Calculated properties

## NaRhSe2 (space group R3m)
r2SCAN results
formation energy: -0.8 eV per atom